Within r2SCAN+SOC, trigonal ordered ZnS0.75Se0.25 in P3m1 is found to have a formation energy of -0.95 eV/atom.
orthorhombic CdSnSeTe in Pmn21 was studied in HSE06@PBE, where its calculated smallest direct gap equals 1.034 eV.